First-principles data

BiFeVO5 (P-1) / PBE+U / largest spin moment on one atom: 3.740 μB
Pb2Ni2OF6 (Fd-3m) / PBE+U / largest spin moment on one atom: 1.840 μB